RPBE//r2SCAN+rVV10 run on initially bare monoclinic HfO₂ (1̄11) surface after exchanging 5.3 O nm⁻² for 2 Br apiece, reaction O(surface) + Br2(g) → 2 Br(surface) + 1/2 O2(g), in-plane supercell area: 1.31 nm2 (remark: not checked against measurements; a rebuilt layer, which a real surface needn't reach) finished: mean reaction energy (from zero up to this coverage) = 1.21 eV
r2SCAN+rVV10 run on bare Al(110) following oxygen adsorption, 6.7 × 10¹⁴ cm⁻² O added, reaction H2O(g) → O(surface) + H2(g), in-plane supercell area: 0.90 nm2 (remark: this method missed its lab check; a rebuilt layer, which a real surface needn't reach) finished: mean reaction energy (from zero up to this coverage) = -2.24 eV
r2SCAN+rVV10 run on Si(111) with a full top-site H termination (one H per top Si atom) after adsorbing 0.9 HF per nm², reaction HF(g) → HF(surface, split or whole), in-plane supercell area: 1.15 nm2 (remark: this method missed its lab check on metals; a rebuilt layer, which a real surface needn't reach) finished: mean reaction energy (from zero up to this coverage) = -0.48 eV
RPBE//r2SCAN+rVV10 run on bare Cu(110) following fluorine adsorption, 16.7 × 10¹⁴ cm⁻² F added, reaction F(g) → F(surface), in-plane supercell area: 0.72 nm2 (remark: r2SCAN+rVV10 missed its lab check; a rebuilt layer, which a real surface needn't reach) finished: mean reaction energy (from zero up to this coverage) = -3.32 eV